Formula	System	Theory	Remark	Shortest bond length O-Ru [Å]	Longest bond length O-Ru [Å]	Bond length O-Si (to the adsorbate) [Å]
Ru(0001), with a quarter layer of O in hcp hollows (2×2)	surface O atom (bonded to 2 Ru, and to Si of the adsorbate; 0.6 Å above the adsorbate-free surface's top heavy atom) beside reacted SiH2(NEt2)2 (split into C8H20N2Si (on O and Ru) and 2 × H (on Ru)), coverage 0.57 per nm²	r²SCAN+rVV10	other products may be lower	2.10	2.26	1.70